* WRh5 (Cmmm, #65): DFT-r2SCAN bulk elastic modulus 290 GPa
* Y2SCl2 (R-3m, #166): r2SCAN+D4 bulk elastic modulus 31 GPa